formula; space group; system; functional; remark; result
4H-SiC(0001) surface whose top silicon atoms each carry one chemisorbed OH; -; "surface O atom (bonded to H and Si, and to Hf of the adsorbate; donating an H bond to O; level with the adsorbate-free surface's top heavy atom; one of 3 alike) beside intact adsorbed HfBr4, areal coverage of 1.02 per square nanometer"; r2SCAN on r2SCAN+rVV10 geometries; an idealized termination; "Bader charge on O in the ground state -1.47 e; net Bader charge of the core-ionized oxygen atom, core-hole charge included -0.98 e; highest minus lowest initial-state O 1s core-level shift (CLS) among like atoms 0.27 eV"
gas-phase oxidative addition TaHCp2 + H2 → TaH3Cp2; -; -; ωB97X-D3(BJ); -; "ΔrS(298 K, 1 bar) -142.2 J/(mol K); reaction zero-point energy change ΔE_ZPE 22.0 kJ/mol"
NaTl; Cmcm, No. 63; structure relaxed with r2SCAN, axes chosen so that a > b > c; HSE; -; average Fermi velocity 9.08 ×10⁵ m/s
the (11-25)[1-100] symmetric tilt grain boundary in hcp Hf; -; -; r²SCAN; "not checked against measurements; a lower structure may exist; may depend on the cell's size"; work of separation relative to the crystal's relaxed free surfaces 3.50 J/m^2
3C-SiC crystal (F-43m) with 3.0×10²¹ tin atoms per cubic centimeter incorporated on 6.25% of its silicon sites; -; regularly spaced neutral dopants, constrained to the pristine r2SCAN cell, no SO coupling; r²SCAN; the same calculation in HSE06 missed its lab check; theoretical Δ(EC − EV) on doping for the host-like band edges 0.011 eV
the gas-phase reaction H2O + Si(CH3)(OSiH3)3 → CH4 + Si(OH)(OSiH3)3; -; "second reactant: a molecular model of a methyl; surface modeled: a low-k organosilicate"; r2SCAN-D4//ωB97X-D3(BJ); not checked against measurements; 298 K reaction enthalpy -109.8 kJ/mol
single W adatom on chlorinated monoclinic HfO2(-111), with 2.3 terminal Cl and 6.9 bridging Cl per nm²; -; reacted surface configurations included; r2SCAN+rVV10; "this method missed its lab check; may include a change of the surface itself; it reacts with the surface, and a lower structure may well be missing"; adatom adsorption energy vs. free atom, sign chosen so that positive means bound 3.47 eV
a free-standing (101) film of 6 cation layers cut from tetragonal (P42/nmc) HfO2; -; indexed on a 3.6 × 3.6 × 5.2 Å cell, bare, doped with 1 Al for Hf and 1 F for O per 45 Å² cell, dopants in the middle layers; one-shot HSE06 on r2SCAN+rVV10 orbitals and geometries; "not checked against measurements; the doped film is only metastable"; solution energy (taking up corundum and HF and giving off monoclinic HfO2 and H2O) 0.201 eV per Al
Ru(cyclo-C(CH2CH2)CHCHCHCHCH)(CH2CHCHCH2)* → Ru(CH2CHCHCH2)* + cyclo-C(CH2CH2)CHCHCHCHCH* on Ru(10-15); -; -; harmonic transition-state theory on r2SCAN+rVV10//rev-vdW-DF2; "the same calculation in rev-vdW-DF2 missed its lab check on barriers; a bond is so stretched that an adsorbate may be little more than its pieces; the barrier may be too low, as DFT didn't follow the whole path"; "log10(kf/s⁻¹) at 200 °C 10.5; log10(kf/s⁻¹) at 300 °C 10.9; log10(kf/s⁻¹) at 400 °C 11.2"
gas-phase reaction YCp2Ph → YCp2 + Ph; -; -; r2SCAN-D4//PBE0-D3(BJ); not checked against measurements; BDE at 298 K 321.7 kJ/mol
diamond cubic Si; Fd-3m; Al on Si's site next to Au on Si's site, charge +1, spin 1/2, about Cs symmetry, nucleus: Al with 3 Si at 2.42 to 2.44 Å and 1 Au at 2.56 Å, part of the defect, 3.98 Å from the atom with the most spin; DD-PBE0 on HSE06 geometries; -; "e²qQ/h of ²⁷Al 17.0 MHz; integrated spin magnetization in the atom's Voronoi volume 0.016 electrons"
the gas-phase reaction La(NEtMe)3 → La(NEtMe)2 + NEtMe; -; -; r2SCAN-D4//PBE0-D3(BJ); not checked against measurements; BDE at 298 K 313.1 kJ/mol
the reaction SiCl3I* → SiCl3* + I* on Ni/Si-terminated NiSi(111); -; -; rev-vdW-DF2; -; "silicon-iodine distance in the activated complex (bond being broken) 2.65 Å; magnitude of the imaginary vibrational wavenumber at the saddle point, slab kept rigid 100 cm^-1; q_Bader(ads) at the TS -0.12 e; ZPE(TS) − ZPE(reactant state) -0.02 eV"
non-crystalline In-Ga oxide of metal composition In:Ga = 1:5; -; "O atom (bonded to 2 In and 1 Ga; 3.45 Å from the defect) at interstitial H (charge -1; as H on metal; nearest metals Ga at 1.6 Å, In at 2.5 Å, Ga at 3.0 Å, Ga at 3.2 Å and Ga at 3.5 Å)"; LAK on r2SCAN geometries; "such values missed their lab check; a learned potential made the glass; usually not the lowest form at this charge"; ¹⁷O NMR quadrupolar coupling parameter C_Q 4.31 MHz
HfO4Zr; Pc, No. 7; C_O–H_i, polar orthorhombic phase, Hf and Zr in alternate (001) planes, charge -3, at a 4-fold site of O, C1 symmetry, local vibrational mode: the 2nd highest of 4; HSE06 at r2SCAN's lattice; the structure may be metastable in r2SCAN; harmonic wavenumber ν̃ 1299 cm^-1
Pt(CH3)(CO) dissociation into Pt(CH3) and CO on the Si-terminated (011) surface of PtSi (lattice axes b < a < c); -; -; RPBE//rev-vdW-DF2; a pose with a barely broken bond is lower; forward activation barrier from the adsorbed reactant 1.10 eV